DFT results

1. NaSbS2 (Pm): DFT-PBEsol shear modulus (Hill average) 16.78 GPa, Young's modulus (Hill average) 42.15 GPa, Poisson's ratio (Hill average) 0.256, longitudinal speed of sound in a polycrystal 3.681 km/s, transverse speed of sound in a polycrystal 2.107 km/s, elastic Debye temperature 245.3 K